Calculated properties

We ran revTPSS on YGaH6 [#166] and found that its formation energy is -0.03 eV per atom.

We ran r²SCAN on HfTaIn4 [P4/mmm] (-1% biaxial strain in the (001) plane) and found that its lowest optical phonon at the zone centre (negative if imaginary) is 63.40 cm⁻¹.

When K2CaCd2Te4 [#12] is calculated with r²SCAN, the static dielectric constant is 11.7.

When Mg5SSe4 [Immm] is calculated with GGA-PBEsol, the lowest optical phonon at the zone centre (negative if imaginary) is 87.05 cm⁻¹, the mean electronic relative permittivity is 6.399, the mean lattice thermal conductivity at 300 K is 6.612 W/(m K), the mean lattice thermal conductivity at 300 K with a single isotope of each element is 6.720 W/(m K) and the long-wavelength refractive index (mean over directions) is 2.530.

When ScPt2Sn [#123] is calculated with GGA-PBEsol, the elastic constant C44 is 47.49 GPa, the Drude plasma energy (mean over directions) is 5.574 eV, the Drude plasma energy (in the basal plane) is 4.570 eV, the Drude plasma energy (along c) is 7.173 eV, the resistivity times mean free path, ρλ (mean over directions) is 10.95 10⁻¹⁶ Ω m² and the resistivity times mean free path, ρλ (in the basal plane) is 13.85 10⁻¹⁶ Ω m².

When BSi2As [#122] is calculated with HSE, the computed band gap is 0.63 eV.

We ran PET-OMAD-S (machine-learned potential) on InGa2SbAs2 [#8] and found that its shear modulus (Hill average) is 28.46 GPa, its Young's modulus (Hill average) is 72.65 GPa, its Poisson's ratio (Hill average) is 0.276, its Vickers hardness (empirical estimate) is 4.298 GPa, its longitudinal speed of sound in a polycrystal is 4.081 km/s and its transverse speed of sound in a polycrystal is 2.269 km/s.

We ran GGA-PBEsol on Ba2IrZnN [#123] (remark: without LO-TO splitting) and found that its highest zone-center phonon is 823 cm⁻¹.